Calculated properties

A 2D slab of CdTeMoO6 (uniaxial ΔL/L0 = -1.5% along the in-plane direction orthogonal to a shortest lattice vector) was studied in DFT (LDA), where its IP equals 8.20 eV. Within HSE06@PBE, a 2D slab of Sn2HfS4Se2 (remark: doubtful) is found to have an IP of 6.88 eV. Within DFT-PBEsol, a 2D slab of indium gallium selenide (In3GaSe4) (in-plane εxx = εyy = +2%) is found to have an IP of 5.86 eV. Within HSEsol, a 2D slab of Ti4SeS7 (uniaxial strain εxx = +1.5%, x ∥ shortest lattice vector) (remark: doubtful: the cells may differ in a second way, such as a distortion that only some of them made, so their differences needn't come from the stated change) is found to have an IP of 5.99 eV. Within HSE06@PBE, a 2D slab of In2SeS (remark: doubtful) is found to have an IP of 6.56 eV. A 2D slab of TiZrS2Se2 was studied in DFT-PBE, where its IP equals 5.64 eV. Within MS2, a 2D slab of SnGeSe4 is found to have an IP of 6.03 eV. A sheet of Ge2PBr (-2% biaxial strain in its plane) was studied in optB88-vdW, where its IP equals 5.40 eV. Within SCAN, a 2D slab of Mo2S3Se (uniaxial strain εxx = -0.75%, x ∥ shortest lattice vector) (remark: doubtful) is found to have an IP of 5.79 eV. Within DFT-PBEsol, a sheet of PbSeO3 (+1.5% biaxial strain in its plane) is found to have an IP of 6.00 eV. Within DFT-PBEsol, a 2D slab of Ge2SbScSe5 (in-plane εxx = εyy = -1%) (remark: doubtful) is found to have an IP of 4.70 eV. Within DFT (LDA), a 2D slab of Sb2Te3 (antimony telluride) is found to have an IP of 5.10 eV. Within DFT (LDA), a sheet of BiTeCl is found to have an IP of 6.00 eV. A 2D slab of Pb2SSe was studied in vdW-DF-cx (remark: doubtful), where its IP equals 4.36 eV. Within DFT-PBEsol, a sheet of HfSn3S8 is found to have an IP of 6.57 eV. Within PBEsol+SOC, a sheet of Sn3S2Se4 (remark: doubtful) is found to have an IP of 5.91 eV.